DFT results

crystal	space group	functional	remark	result
BeHg$_3$Te$_4$	P3m1	DFT-r2SCAN	doubtful: the gap is so narrow that the bands may be crossed or inverted	calculated lowest direct band-gap energy E$_{dir}$ 0.045 eV
GaInAsSb	P3m1	DFT-PBEsol	-	lowest zone-center optical phonon frequency (negative if imaginary) 25.51 cm^-1